First-principles data

TASK on r2SCAN geometries predicts that Si3Ge (P-4m2) with Cd on 2.08% of the Si sites (7.5×10²⁰ cm⁻³) (ordered alloy, periodic array of neutral dopants, site beside 2 Si and 2 Ge, at the undoped r2SCAN lattice, site symmetry mm2, no spin-orbit coupling) (remark: not checked against measurements; another form is close in energy, and other methods may prefer it; its carriers are neither clearly free nor bound; the valence band edge is ill-defined) has a computed mean energy of the impurity band in the gap (above the valence band edge) of 0.14 eV, a computed bottom of the impurity band in the gap (above the valence band edge) of -0.08 eV, a computed top of the impurity band in the gap (above the valence band edge) of 0.38 eV, a filling of the impurity band in the gap of 22 %, a share on Cd of the impurity band in the gap of 13 % and a share on Cd's neighbors of the impurity band in the gap of 29 %.
LAK on r2SCAN geometries gives the F-43m SiGe host with oxygen incorporated at 3.12% of the germanium lattice positions (7.3×10²⁰ cm⁻³) (ordered alloy, periodic array of neutral dopants, at the undoped r2SCAN lattice, site symmetry mm2, no spin-orbit coupling) (remark: not checked against measurements) a computed mean energy of the impurity band in the gap (above the valence band edge) of 0.63 eV, a computed bottom of the impurity band in the gap (above the valence band edge) of 0.43 eV, a computed top of the impurity band in the gap (above the valence band edge) of 0.88 eV, a filling of the impurity band in the gap of 0.0 %, a share on O of the impurity band in the gap of 2 % and a share on O's neighbors of the impurity band in the gap of 44 %.
r2SCAN predicts that 4H-SiC (P63mc) with Se on 6.25% of the Si sites (3.0×10²¹ cm⁻³) (periodic array of neutral dopants, site beside 4 C (quasi-cubic), at the undoped r2SCAN lattice, site symmetry m, no spin-orbit coupling) (remark: not checked against measurements; another form is close in energy, and other methods may prefer it) has a computed mean energy of the impurity band in the gap (above the valence band edge) of 1.60 eV, a computed bottom of the impurity band in the gap (above the valence band edge) of 0.42 eV, a computed top of the impurity band in the gap (above the valence band edge) of 2.21 eV, a filling of the impurity band in the gap of 100 %, a share on Se of the impurity band in the gap of 28 % and a share on Se's neighbors of the impurity band in the gap of 44 %.
r2SCAN gives GaAs (F-43m) with Sn on 1.56% of the As sites (3.4×10²⁰ cm⁻³) (periodic array of neutral dopants, at the undoped r2SCAN lattice, no spin-orbit coupling) (remark: not checked against measurements; its carriers are neither clearly free nor bound; the valence band edge is ill-defined) a computed mean energy of the impurity band in the gap (above the valence band edge) of 0.05 eV, a computed bottom of the impurity band in the gap (above the valence band edge) of -0.01 eV, a computed top of the impurity band in the gap (above the valence band edge) of 0.17 eV, a filling of the impurity band in the gap of 71 %, a share on Sn of the impurity band in the gap of 14 % and a share on Sn's neighbors of the impurity band in the gap of 12 %.
HSE06 on r2SCAN+rVV10 geometries gives 2H-WS2 (P63/mmc) with Os on 4.17% of the W sites (7.7×10²⁰ cm⁻³) (bulk layered crystal, periodic array of neutral dopants, at the undoped r2SCAN+rVV10 lattice, site symmetry mm2, no spin-orbit coupling) (remark: not checked against measurements; the valence band edge is ill-defined) a computed mean energy of the impurity band in the gap (above the valence band edge) of 0.27 eV, a computed bottom of the impurity band in the gap (above the valence band edge) of 0.18 eV, a computed top of the impurity band in the gap (above the valence band edge) of 0.33 eV, a filling of the impurity band in the gap of 100 %, a share on Os of the impurity band in the gap of 21 % and a share on Os's neighbors of the impurity band in the gap of 12 %.
TASK on r2SCAN geometries predicts that GaSb (F-43m) with 6.25% of the Sb atoms replaced by O (1.1×10²¹ cm⁻³) (neutral dopants repeated periodically, r2SCAN-rVV10 lattice constants of the undoped host, site symmetry 3m, SOC neglected) (remark: not checked against measurements; another form is close in energy, and other methods may prefer it; its carriers are neither clearly free nor bound) has a computed mean energy of the impurity band in the gap (above the valence band edge) of 0.87 eV, a computed bottom of the impurity band in the gap (above the valence band edge) of 0.01 eV, a computed top of the impurity band in the gap (above the valence band edge) of 1.13 eV, a filling of the impurity band in the gap of 50 %, a share on O of the impurity band in the gap of 5 % and a share on O's neighbors of the impurity band in the gap of 29 %.
TASK on r2SCAN geometries gives Si3Ge:O (P-4m2, [O] = 7.5×10²⁰ cm⁻³, 6.25% of Ge sites) (ordered alloy, periodic array of neutral dopants, at the undoped r2SCAN lattice, site symmetry mm2, no spin-orbit coupling) (remark: not checked against measurements; the valence band edge is ill-defined) a computed mean energy of the impurity band in the gap (above the valence band edge) of 0.60 eV, a computed bottom of the impurity band in the gap (above the valence band edge) of 0.41 eV, a computed top of the impurity band in the gap (above the valence band edge) of 0.92 eV, a filling of the impurity band in the gap of 0.0 %, a share on O of the impurity band in the gap of 1 % and a share on O's neighbors of the impurity band in the gap of 44 %.
LAK on r2SCAN geometries gives Se-doped 4H-SiC (P6₃mc, 1.3×10²¹ cm⁻³, 2.78% of Si sites substituted) (periodically repeated neutral dopants, k site coordinated by 4 C, r2SCAN lattice constants of the pristine host, site symmetry 3m, no SOC) (remark: not checked against measurements; another form is close in energy, and other methods may prefer it) a computed mean energy of the impurity band in the gap (above the valence band edge) of 2.22 eV, a computed bottom of the impurity band in the gap (above the valence band edge) of 1.75 eV, a computed top of the impurity band in the gap (above the valence band edge) of 2.61 eV, a filling of the impurity band in the gap of 100 %, a share on Se of the impurity band in the gap of 22 % and a share on Se's neighbors of the impurity band in the gap of 46 %.
LAK on r2SCAN geometries gives Pb-doped ZnO (P63mc, 1.39% of Zn sites substituted, 5.9×10²⁰ cm⁻³) (periodic neutral impurities, r2SCAN lattice of the undoped host, spin-orbit coupling neglected) (remark: not checked against measurements) a computed mean energy of the impurity band in the gap (above the valence band edge) of 0.56 eV, a computed bottom of the impurity band in the gap (above the valence band edge) of 0.42 eV, a computed top of the impurity band in the gap (above the valence band edge) of 0.59 eV, a filling of the impurity band in the gap of 100 %, a share on Pb of the impurity band in the gap of 22 % and a share on Pb's neighbors of the impurity band in the gap of 56 %.
r2SCAN predicts that the F-43m AlP host with cadmium incorporated at 1.56% of the aluminum lattice positions (3.8×10²⁰ cm⁻³) (periodic neutral impurities, r2SCAN lattice of the undoped host, spin-orbit coupling neglected) (remark: not checked against measurements; its carriers are neither clearly free nor bound; the valence band edge is ill-defined) has a computed mean energy of the impurity band in the gap (above the valence band edge) of 0.07 eV, a computed bottom of the impurity band in the gap (above the valence band edge) of 0.04 eV, a computed top of the impurity band in the gap (above the valence band edge) of 0.14 eV, a filling of the impurity band in the gap of 67 %, a share on Cd of the impurity band in the gap of 8 % and a share on Cd's neighbors of the impurity band in the gap of 31 %.
r2SCAN gives Zn2SnO4 (P4122) with Sb on 12.5% of the Zn sites (3.1×10²¹ cm⁻³) (periodic array of neutral dopants, site beside 4 O, at the undoped r2SCAN lattice, site symmetry 2, no spin-orbit coupling) (remark: not checked against measurements; its carriers are neither clearly free nor bound) a computed mean energy of the impurity band in the gap (above the valence band edge) of 1.09 eV, a computed bottom of the impurity band in the gap (above the valence band edge) of 0.16 eV, a computed top of the impurity band in the gap (above the valence band edge) of 1.53 eV, a filling of the impurity band in the gap of 100 %, a share on Sb of the impurity band in the gap of 29 % and a share on Sb's neighbors of the impurity band in the gap of 49 %.